Calculated properties

Task: estimate the PBE result for LaLuY2O6 (space group Cm) (remark: doubtful: it includes the strain energy of another functional's geometry).
Answer: energy of mixing from LaYO3 and LuYO3 in the C2/m structure 8.107 meV/atom